Calculated properties

compound & space group & method & incompressibility [GPa] \\
\hline
ordered SnTe0.25Se0.25S1.5 & R3m & PBEsol & 39 \\